PET-OMat-S (machine-learned potential) gives Co_Ni⁰ in NiCoSi4 [Pmmn] (24-atom cell, from the pure elements) a formation energy of -0.22 eV. GGA-PBEsol predicts that a neutral Ta vacancy (site 2 of 3) in HfTa2C3 [P2/m] (24-atom cell, from the pure elements) has a formation energy of 5.50 eV. SevenNet-0 (machine-learned potential) gives V_Ge⁰ (next to 4 Ge) in ordered Sn0.125Ge0.875 [P-43m] (32-atom cell, Ge-rich) a formation energy of 0.99 eV. SevenNet-l3i5 (machine-learned potential) gives Ta_Al⁰ (next to 8 Al and 4 Ta) in Al5AgTa2 [P4/mmm] (32-atom cell, from the pure elements) a formation energy of 0.10 eV. SevenNet-0 (machine-learned potential) predicts that a neutral F vacancy (site 1 of 4) in AlF3 [Cmcm] (24-atom cell, F-rich) has a formation energy of 5.95 eV. LAK gives P_B⁰ (next to 2 N) in B3NP2 [Imm2] (30-atom cell, from the pure elements) (remark: doubtful: it includes the strain energy of another functional's geometry) a formation energy of 2.49 eV. PW91 gives a neutral Be vacancy in Be2Li [Fd-3m] (48-atom cell, Be-rich) a formation energy of 1.41 eV. GGA-PBEsol predicts that V_O⁰ (next to 1 Ge) in melilite-type ZnBa2Ge2O7 (24-atom cell, from the pure elements) has a formation energy of 3.40 eV. r2SCAN meta-GGA gives O_i⁰ in VGaRb4F12 [P-3m1] (36-atom cell, from the pure elements) (remark: doubtful: it includes the strain energy of another functional's geometry) a formation energy of 2.23 eV. GGA-PBE predicts that V_Si⁰ (site 5 of 5) in CSi9 [I-4m2] (50-atom cell, C-rich) has a formation energy of 2.18 eV. GGA-PBE gives V_Mo⁰ (site 1 of 2) in MoN [P63/mmc] (32-atom cell, N-rich) a formation energy of 0.22 eV. DFT-LDA gives V_In⁰ in AlInS3 [P63/mmc] (30-atom cell, from the pure elements) a formation energy of 5.01 eV. PET-OMat-S+D3(BJ) (machine-learned potential) gives a neutral Cu interstitial in NaSnSb [P63mc] (24-atom cell, from the pure elements) a formation energy of 0.66 eV. PET-OMat-S (machine-learned potential) gives a neutral Al vacancy in ScZnAlO4 [R3m] (28-atom cell, from the pure elements) a formation energy of 11.17 eV. GGA-PBEsol gives a neutral Se vacancy in Bi2O2Se [I4/mmm] (25-atom cell, from the pure elements) a formation energy of 2.67 eV. DFT-LDA gives V_C⁰ (site 1 of 2) in graphite (C) [P63/mmc] (36-atom cell, from the pure elements) (remark: doubtful: it includes the strain energy of another functional's geometry) a formation energy of 8.18 eV. r2SCAN+D3(BJ)-ATM predicts that a neutral Si vacancy in SiO2 [Ima2] (36-atom cell, Si-rich) (remark: doubtful: it includes the strain energy of another functional's geometry) has a formation energy of 17.08 eV. MACE-MPA-0 (machine-learned potential) gives V_Ga⁰ (site 3 of 3) in AlGa3In2P6 [P1] (24-atom cell, from the pure elements) a formation energy of 3.01 eV. r2SCAN+rVV10 predicts that Se_W⁰ (site 2 of 2) in ordered W0.75Mo0.25Se2 [P-6m2] (36-atom cell, from the pure elements) (remark: doubtful: it includes the strain energy of another functional's geometry) has a formation energy of 5.01 eV. PET-OMat-S+D3(BJ) (machine-learned potential) predicts that a neutral Se vacancy (site 3 of 3) in Hf3ZrS5Se3 [Pm] (36-atom cell, from the pure elements) has a formation energy of 2.87 eV. r2SCAN+D3(BJ)-ATM predicts that a neutral Zr vacancy in Y2Zr2O7 [Fd-3m] (44-atom cell, from the pure elements) (remark: doubtful: it includes the strain energy of another functional's geometry) has a formation energy of 16.93 eV. GGA-PBEsol gives Sb_In⁰ in ordered In0.5Ga0.5Sb [P3m1] (36-atom cell, from the pure elements) (remark: doubtful) a formation energy of 1.24 eV. GGA-PBE predicts that a neutral Hf vacancy in Hf2Au [I4/mmm] (under -0.75% of biaxial strain in the (001) plane, 27-atom cell, Hf-rich) (remark: doubtful: it includes the strain energy of another functional's geometry) has a formation energy of 3.26 eV. SevenNet-l3i5 (machine-learned potential) predicts that V_N⁰ (site 4 of 4) in AlGa2N2P [Cm] (24-atom cell, from the pure elements) has a formation energy of 2.04 eV. vdW-DF predicts that V_O⁰ (site 3 of 4) in Nb2ZrCaO8 [C2] (24-atom cell, from the pure elements) (remark: doubtful: it includes the strain energy of another functional's geometry) has a formation energy of 5.96 eV. r2SCAN+D3(BJ) predicts that Sc_Y⁰ (7-fold site) in Y2Sc4O9 [R3] (60-atom cell, from the pure elements) (remark: doubtful: it includes the strain energy of another functional's geometry) has a formation energy of 0.33 eV. SevenNet-l3i5+D3(BJ) (machine-learned potential) gives a neutral Mg vacancy in MgZnO2 [P-4m2] (32-atom cell, from the pure elements) a formation energy of 8.25 eV. GGA-PBE gives a neutral As vacancy in Ca3VCAs2 [P-6m2] (28-atom cell, from the pure elements) a formation energy of 0.63 eV. GGA-PBEsol gives V_Zn⁰ (site 5 of 6) in ordered ZnSe0.5Te0.5 [P3m1] (36-atom cell, from the pure elements) (remark: doubtful: it includes the strain energy of another functional's geometry) a formation energy of 2.30 eV. GGA-PBEsol gives V_Ta⁰ in ordered Ta0.2Nb0.8N [P-6m2] (40-atom cell, from the pure elements) a formation energy of 3.92 eV. GGA-PBEsol gives V_Al⁰ in AlFeLa2O6 [R-3] (40-atom cell, from the pure elements) (remark: not the ground state; doubtful: it includes the strain energy of another functional's geometry) a formation energy of 6.47 eV. GGA-PBEsol predicts that V_Si⁰ (site 1 of 4) in ordered Ge0.375Si0.625 [Amm2] (32-atom cell, Ge-rich) (remark: doubtful) has a formation energy of 2.83 eV.